Calculated properties

* Na$_2$K$_2$HCl$_3$ (space group No. 139): RPBE (remark: doubtful: the cell and its end members may not have kept one structure) formation energy referenced to the P4/mmm phases of NaKCl$_2$ and NaKH$_2$ 20.63 meV/atom
* NaKHCl (space group No. 119): HSE06 (remark: doubtful: it includes the strain energy of another functional's geometry) formation energy referenced to the P4/mmm phases of NaKCl$_2$ and NaKH$_2$ 28.97 meV/atom